{"compound": "ordered W0.25Mo0.75S0.25Se1.75", "space_group": "P3m1", "method": "HSE06+D3(BJ)", "calculated band-gap energy [eV]": 1.0}
{"compound": "WFe3Si2", "space_group": "P4/mmm", "system": "uniaxial [100] strain of +1.5%", "method": "r2SCAN", "lattice parameter c [angstrom]": 8.927, "density [g/cm3]": 10.13, "average distance from each atom to its closest neighbor [angstrom]": 2.389, "smallest first-neighbour distance of iron [angstrom]": 2.333, "largest Fe–ligand distance in the first coordination shell [angstrom]": 2.758, "average Poisson strain [%]": -0.362}
{"compound": "CaCrMnP2", "space_group": "I-4m2", "system": "(100)-plane biaxial strain: +3%", "method": "vdW-DF2", "mean density of states in a window of roughly ±0.2 eV centred on EF [states/eV per atom]": 0.527, "spin polarisation of the electronic states near the Fermi level [%]": -9.59, "largest local magnetic moment (spin contribution) [μ_B]": 1.804}
{"compound": "RbSr2TaO5", "space_group": "Immm", "method": "PET-OMat-S (machine-learned potential)", "cell volume per atom [Å3/atom]": 17}
{"compound": "Li (lithium)", "space_group": "Im-3m", "system": "uniaxial [001] strain of +1.2%", "method": "r2SCAN", "in-plane ρλ product [10⁻¹⁶ Ω m²]": 9.644, "c-axis resistivity–mean free path product [10⁻¹⁶ Ω m²]": 9.643, "E_strain [meV per atom]": -0.067, "σ (uniaxial, tension positive) [GPa]": -0.044}
{"compound": "Cs3TaO2S2", "space_group": "Imm2", "system": "at the lattice parameters of Cs3VO2S2", "method": "r2SCAN", "remark": "doubtful: it relaxed to a cell whose proportions differ from the given one's by over 8%; without LO-TO splitting", "highest optical phonon frequency at Γ [cm⁻¹]": 854}
{"compound": "Y2Mn2Ga", "space_group": "Cmmm", "method": "TM", "remark": "doubtful: it includes the strain energy of another functional's geometry", "E_form [eV per atom]": -0.1}
{"compound": "OsHBr6", "space_group": "C2/m", "system": "under 2 GPa", "method": "r2SCAN+SOC", "largest local magnetic moment (spin contribution) [μ_B]": 1.664, "maximum on-site orbital magnetic moment (absolute value) [μ_B]": 0.030}